Calculations on a neutral Pb atom on Si's site in Br-covered Si(001)-2×1 (2.36 nm² cell) with r2SCAN+rVV10 (remark: this method missed its lab check) yield a ΔE_seg (L9 → L6), <0 favourable of -0.02 eV.
Calculations on a neutral Bi atom on Si's site in clean Si(001)-2×1, strained by −3.0% in its plane (2.22 nm² cell) with HSE06-D3(BJ)//r2SCAN+rVV10 (remark: r2SCAN+rVV10 missed its lab check; its electronic state is in doubt; may include the trapping of the dopant's carrier) yield a ΔE_seg (L9 → L6), <0 favourable of -0.14 eV.